Computed values

ZrTaN3 [Pnma], (100) surface, 8.6 Å film
functional: r²SCAN
surface energy: 1.17 J/m²

BaAg₂InSe₄(100) surface [I-42m, #121], 3.6-Å-thick slab
functional: r²SCAN
density of states within about 0.2 eV of the Fermi level: 1.288 states/eV per atom

PbCd₂Hg₂Se₅ [P1, #1]
functional: B3PW91
calculated widest gap near the Fermi level: 1.761 eV
calculated gap between filled and empty levels: 1.761 eV

Ca₂RuIrO₆ [C2/m, #12]
functional: optB88-vdW
remark: doubtful
formation energy: -2.14 eV per atom

SrW₄O₁₂ [Im-3m, #229]
functional: HSE06
density of states within about 0.4 eV of the Fermi level: 0.123 states/eV per atom

Ni₆InSn [P-6m2, #187], palladium-for-nickel substitution (site 2 of 2), 1-in-18 replacement
functional: HSE06
density of states within about 0.4 eV of the Fermi level: 0.529 states/eV per atom

potassium tribromide [R-3m, #166], selenium-for-bromine substitution (2-fold site), 1-in-24 replacement
functional: LDA
net spin moment of the cell: 1 μB
largest spin moment on one atom: 0.862 μB

Ag2GeSSe2 [Cmc21], (010) surface, 3.6 Å film
functional: r²SCAN+rVV10
surface energy: 0.34 J/m²

In₄GaP₄Sb [Cm, #8], oxygen-for-phosphorus substitution (site 2 of 4), 1-in-12 replacement
functional: r²SCAN
lattice constant a: 7.218 Å
lattice constant b: 4.167 Å
lattice constant c: 17.30 Å
mean distance from the doped site to its 4 nearest neighbours: 2.250 Å
change in volume per atom: -2.340 %

SrRhBi [P2₁/m, #11]
functional: optB88-vdW
density of states within about 0.2 eV of the Fermi level: 0.513 states/eV per atom

full-Heusler MnCo₂Si, niobium-for-silicon substitution, 1-in-8 replacement
functional: r²SCAN-L
remark: doubtful: it includes the strain energy of another functional's geometry
substitution energy: 1.84 eV

gamma′-Ni3Al [Pm-3m], Nb substituting for Al, 1 in 8
functional: PBEsol
remark: doubtful
net spin moment of the cell: 2.88 μB

Ag₆Au₂Al [Immm, #71]
functional: HSE06
formation energy: -0.08 eV per atom

Ba₂SeTe [Pmmn, #59]
functional: PBEsol
formation energy: -1.92 eV per atom

Sr2CaMgCu4P4 [C2/m]
functional: r²SCAN
density: 4.572 g/cm³
mean distance to the nearest neighbour: 2.547 Å
lattice constant a: 17.36 Å
lattice constant b: 4.037 Å
lattice constant c: 6.985 Å
β of the conventional cell: 113.5 °

Sn₄Ge₄SeTe₇ [P1, #1], neutral tin antisite on the tellurium site (site 6 of 7), 32-atom cell, chemical potentials of the pure elements
functional: r²SCAN
remark: doubtful
formation energy: 1.43 eV

CoPdNi₄(11-20) surface [P3m1, #156], 5.1-Å-thick slab
functional: HSEsol
remark: doubtful: the run may have ended in a false, metastable or unconverged electronic or spin state
magnetic moment: 1.02 μB per atom

cubic double perovskite strontium aluminum niobate, iron-for-niobium substitution, 1-in-4 replacement
functional: HSE06
remark: doubtful: it includes the strain energy of another functional's geometry
substitution energy: 8.08 eV

NiZn13 [C2/m]
functional: LDA
density of states within about 0.4 eV of the Fermi level: 0.233 states/eV per atom

Cs₃RbF₈ [Immm, #71]
functional: PBEsol
formation energy: -1.77 eV per atom

Ti3Cu2 [I4/mmm], (110) surface, 8.7 Å film
functional: LDA
work function: 4.28 eV

CaZnSbH [R3m], (11-20) surface, 8.6 Å film
functional: PBEsol+D3(BJ)
ionization energy: 4.29 eV

Nb₂RhAl₃(10-10) surface [P6₃/mmc, #194], 9.0-Å-thick slab
functional: PBEsol
density of states within about 0.2 eV of the Fermi level: 0.537 states/eV per atom

InAl₅N₅As [P3m1, #156]
functional: HSE06
density of states within about 0.4 eV of the Fermi level: 0.082 states/eV per atom